Hf2ZrTiO8 (space group C2/m) | evGW0@r2SCAN | calculated band-gap energy: 4.81 eV
PbSi7C2 (space group Imm2) | rMS-RPBEl | volume: 15.9 Å^3/atom
RbLiCuAs (space group P2_1/m), (001) plane strained biaxially by +2% | DFT-PBEsol | harmonic average of the effective mass of holes over crystal directions: 0.441 m_e | E(ε) − E(0): 2.883 meV atom⁻¹ | direction-averaged in-plane stress σ_ip (positive for tension): 0.921 GPa
C6H3F3 (space group C2/c), at 1 GPa | DFT (LDA) | calculated E_g^dir: 4.518 eV